Computed values

According to HSE06 hybrid DFT, PtMgBaGe$_{2}$ (space group I$\bar{4}$m2) has a compression modulus of 69 GPa.
According to DFT-LDA, Al$_{2}$Ga$_{2}$AsSb$_{3}$ (space group P3m1) has a compression modulus of 59 GPa.